Simulation summary

crystal, symmetry, case, theory, result
LaMg2Ni9, "R-3m, rhombohedral", "double counting: fixed, kelvin: 600", r²SCAN+DMFT at 600 K with a fixed double counting, share of the density of states projected onto magnetic ions at the poorer gap edge in dynamical mean-field theory (0 if there is no gap or a wide band sets it) 0.00 %
(131)-oriented Sc3Te surface, "Cmcm, orthorhombic", -, r²SCAN+rVV10, WF 3.40 eV
cubic BZO, "Pm-3m, cubic", -, DFT-r2SCAN, STH binding energy 0.35 eV; separation between the STH level and the top of the valence band 1.35 eV; energy level above the VBM of a hole self-trapped on O 1.35 eV
Mn13Fe2, C2/m, -, DFT-r2SCAN, volume per atom 13.7 Å3/atom
strontium digermanide, "Pnma, orthorhombic", -, DFT-r2SCAN, bulk modulus B 36 GPa
LiHgPS4, "I-4, tetragonal", -, DFT-r2SCAN, m_e* 0.55 m0
Ni7Pt, "Fm-3m, cubic", -, DFT-r2SCAN, bulk modulus B 206 GPa
(211)-oriented ZrNi4As2 surface, "P42/mnm, tetragonal", -, RPBE, energy of hydrogen adsorption with the revised Perdew–Burke–Ernzerhof (RPBE) functional -0.61 eV; E_ads of CH3 (RPBE) 0.58 eV; RPBE adsorption energy difference ΔE_H − ΔE_CH3 -1.19 eV